amorphous InGaZnO4 (cooled at 270 K/ps), O atom (bonded to 1 In, 1 Ga and 1 Zn; 2.77 Å from the defect) at an O vacancy (charge 0; the missing O was bonded to 1 In, 1 Ga and 2 Zn; nearest metals Ga at 1.7 Å, In at 1.8 Å, Zn at 2.5 Å, Zn at 2.6 Å and Ga at 3.4 Å); r2SCAN (remark: such values missed their lab check; a learned potential made the glass); quadrupole coupling C_Q of ¹⁷O 5.47 MHz; field-gradient asymmetry η 0.47